Mg3CdZn4O8 (Pm) was studied in DFT-PBE, where its shortest distance from O to its first shell of neighbours equals 1.956 Å and its longest distance from O to its first shell of neighbours equals 2.221 Å.

Within DFT-PBEsol, ordered GaP$_{0.4}$As$_{0.6}$ (#44) is found to have a hole mass (harmonic mean over directions) of 0.136 m_e.

Within DFT-PBE, NaCrN$_{2}$ (#122) is found to have a density of states within about 0.2 eV of the Fermi level of 0.383 states/eV per atom, a spin polarisation near the Fermi level of 53.56 % and a largest spin moment on one atom of 1.054 μB.

hexagonal BaTiS3 (P63/mmc) was studied in SevenNet-l3i5 (machine-learned potential), where its energy of formation equals -1.68 eV per atom.

Co2Si (P63/mmc) was studied in DFT-r2SCAN, where its density of states within about 0.2 eV of the Fermi level equals 0.740 states/eV per atom.

Mg$_{2}$NiF$_{6}$ (#136) was studied in DFT-r2SCAN, where its net moment equals 0.22 μB per atom.

VOF (#62) was studied in DFT (LDA), where its net moment equals 0.67 μB per atom.

Within MACE-MPA-0 (machine-learned potential), cubic BaTiO3 (Pm-3m) (-4.5% biaxial strain in the (001) plane) is found to have an energy relative to the unstrained cell of 60.15 meV/atom and a mean in-plane stress, positive in tension of -17.89 GPa.